α-Al2O3 in R-3c, N on O's site next to Zr on Al's site | PBE0 (remark: N_O–Zr_Al(+4) may not be converged; the host may rearrange around N_O–Zr_Al(+4)) | (4+/2+) transition level above the valence band: 1.24 eV
C4H4BrN2NaO3 in C2/c, C vacancy, site 8f at 0.21 0.05 0.67 | DD-RSH-CAM | (2+/+) double donor level above the valence band: 0.86 eV | (2+/+) double donor level below the conduction band: 5.91 eV | (+/0) donor level above the valence band: 1.45 eV | donor ionization energy (+/0): 5.32 eV | acceptor ionization energy (0/−): 6.23 eV | (0/−) acceptor level below the conduction band: 0.55 eV
zinc-blende ZnSe in F-43m, interstitial H | r2SCAN with HSE06 band edges | (+/−) transition level above the valence band: 1.63 eV | (+/−) transition level below the conduction band: 0.78 eV
S₃SeSi₂ in Cm, no. 8, F-on-Se substitution (F_Se) | r2SCAN+rVV10 with HSE06 band edges | (+/0) donor level above the valence band: 1.29 eV | donor ionization energy (+/0): 2.20 eV | acceptor ionization energy (0/−): 2.41 eV | (0/−) acceptor level below the conduction band: 1.08 eV
InLa₃O₆ in Cmc2₁, no. 36, Zr-on-La substitution (Zr_La), 8b (0.2, 0.39, 0.04) | DD-RSH-CAM | (+/−) transition level above the valence band: 4.57 eV | (+/−) transition level below the conduction band: 0.86 eV
AlO₆SbSn in P3̄1c, no. 163, Ga-on-Sn substitution (Ga_Sn) | DFT-HSE06 (remark: further charges may be stable) | acceptor ionization energy (0/−): 0.94 eV | (0/−) acceptor level below the conduction band: 2.62 eV
tetragonal rutile O₂Sn, Al–Ga defect pair (Al_Sn–Ga_Sn) | DFT-r2SCAN | (−/2−) double acceptor level above the valence band: 0.72 eV
chalcopyrite As₂BeSn, Al-on-Sn substitution (Al_Sn) | DFT-HSE06 | acceptor ionization energy (0/−): 0.03 eV | (0/−) acceptor level below the conduction band: 1.31 eV
m-HfO₂, Sn–Sn defect pair (Sn_Hf–Sn_Hf) | DFT-HSE06 (remark: some electrons of Sn_Hf–Sn_Hf(-4) may be the host's own; the host may rearrange around Sn_Hf–Sn_Hf(-4)) | (2−/4−) transition level above the valence band: 4.91 eV | (2−/4−) transition level below the conduction band: 0.78 eV
Lu₂O₁₁Ti₄ in C2/c, no. 15, Al-on-Ti substitution (Al_Ti), site (0.03, 0.48, 0.4), multiplicity 8, Wyckoff letter f | DFT-HSE06 (remark: further charges may be stable) | (2+/+) double donor level above the valence band: 0.65 eV | (2+/+) double donor level below the conduction band: 4.15 eV | (+/−) transition level above the valence band: 1.10 eV | (+/−) transition level below the conduction band: 3.71 eV
litharge (OPb), La-on-Pb substitution (La_Pb) | r2SCAN+rVV10 with HSE06 band edges (remark: further charges may be stable) | (+/0) donor level above the valence band: 1.87 eV | donor ionization energy (+/0): 0.02 eV
Cs₂F₆Hf in P3̄m1, no. 164, Cl-on-F substitution (Cl_F) | DFT-HSE06 | (2+/0) transition level above the valence band: 1.84 eV | (2+/0) transition level below the conduction band: 7.74 eV
sphalerite-type CdTe, Cl–P defect pair (Cl_Te–P_Te) | DFT-r2SCAN (remark: the host may rearrange around Cl_Te–P_Te(+2)) | (2+/0) transition level above the valence band: -0.31 eV
Cu2HgIn2S5 in Cm, Nd on Hg's site | r2SCAN with HSE06 band edges (remark: 4f levels left out) | (+/0) donor level above the valence band: 0.74 eV | donor ionization energy (+/0): 0.01 eV
cubic BAs in F-43m, interstitial As | r2SCAN with HSE06 band edges | (+/0) donor level above the valence band: 0.32 eV | donor ionization energy (+/0): 1.51 eV | acceptor ionization energy (0/−): 0.96 eV | (0/−) acceptor level below the conduction band: 0.88 eV
MoO₃ in Pna2₁, no. 33, Li interstitial (Liᵢ) | DD-RSH-CAM | (+/0) donor level above the valence band: 3.89 eV | donor ionization energy (+/0): 0.02 eV
BaMg₂Sb₂ in P3̄m1, no. 164, K-on-Ba substitution (K_Ba) | r2SCAN+rVV10 with HSE06 band edges | acceptor ionization energy (0/−): 0.03 eV | (0/−) acceptor level below the conduction band: 1.33 eV
Ge₄S₃Se in P1̄, no. 2, Ge-site vacancy (V_Ge), atomic position 2i: 0.24, 0.86, 0.37 | DFT-HSE06 (remark: further charges may be stable) | (2+/0) transition level above the valence band: 0.06 eV | (2+/0) transition level below the conduction band: 1.58 eV | (0/2−) transition level above the valence band: 0.18 eV | (0/2−) transition level below the conduction band: 1.46 eV
AsCdNa in Pnma, no. 62, As antisite on the Cd site (As_Cd) | DFT-HSE06 | (+/0) donor level above the valence band: 0.23 eV | donor ionization energy (+/0): 0.00 eV
N₃ScW in R3c, no. 161, C-on-N substitution (C_N) | DFT-HSE06 (remark: further charges may be stable) | (3+/−) transition level above the valence band: 1.84 eV | (3+/−) transition level below the conduction band: 0.60 eV
Ga₂GeO₅ in Cmcm, no. 63, F-on-O substitution (F_O), site (0, 0.31, 0.59), multiplicity 8, Wyckoff letter f | r2SCAN with HSE06 band edges | (+/0) donor level above the valence band: 4.53 eV | donor ionization energy (+/0): 0.02 eV
BiGaO₆Te in P312, no. 149, F-on-O substitution (F_O) | DFT-HSE06 | (+/−) transition level above the valence band: 2.19 eV | (+/−) transition level below the conduction band: 1.39 eV
InSbSe in Cm, Se vacancy, site 2a at 0.89 0 0.22 | DD-RSH-CAM (remark: further charges may be stable) | (2+/0) transition level above the valence band: 0.07 eV | (2+/0) transition level below the conduction band: 1.70 eV | acceptor ionization energy (0/−): 1.70 eV | (0/−) acceptor level below the conduction band: 0.07 eV
KNaNdO₅Ta in P4/nmm, no. 129, Na-site vacancy (V_Na) | DFT-HSE06 (remark: 4f levels left out) | (3+/2+) triple donor level above the valence band: 0.43 eV | (3+/2+) triple donor level below the conduction band: 4.54 eV